According to RPBE on r2SCAN geometries, Re in solid solution in scandium trialuminide (Al3Sc) (Pm-3m) (chemical potentials bounded by the elemental phases or spontaneous vacancy formation, competing compounds not considered) (remark: the same calculation in r2SCAN missed its lab check) has an activation energy for Al-vacancy-mediated diffusion at equilibrium under Al-rich conditions, referenced to the most stable site of 3.54 eV and a Sc-rich equilibrium activation enthalpy of diffusion via V_Al, with its most stable site as the zero of energy of 2.96 eV.